Compound  Symmetry  Case  Method  Remark  Substitution energy E_sub [eV]
Ga7Te10  R32  Pt replacing Te (Pt_Te) (site 3 of 5), 1 in 20  optB88-vdW  doubtful: it includes the strain energy of another functional's geometry  1.11
TiRu2NiAl2  P4mm  Ga substituting for Al (next to 5 Al, 4 Ni, 4 Ru and 1 Ti), 1 in 8  r2SCAN  -  0.60
AlCu2InS4  I-42m  Pb replacing Cu (Pb_Cu), 1 in 8  r2SCAN  -  2.33
α-PbO2-type SnO2  Pbcn  P substituting for Sn, 1 in 8  WC  -  0.83
In2Te3  Cm  Sb replacing Te (Sb_Te) (3-fold site), 1 in 21  HSE06  doubtful: it includes the strain energy of another functional's geometry  1.25
SSe3Sn2  P3m1  Al replacing Sn (Al_Sn) (site 1 of 4), 1 in 12  HSE06+D3(BJ)  doubtful: it includes the strain energy of another functional's geometry  -0.16
AsCa2K2P  P4mm  Ge replacing As (Ge_As), 1 in 4  PBEsol  -  2.32
AgAl2CuTa2  Pm  Nb replacing Ta (Nb_Ta) (next to 2 Ag, 7 Al, 3 Cu and 4 Ta), 1 in 12  HSE06  doubtful: it includes the strain energy of another functional's geometry  -0.17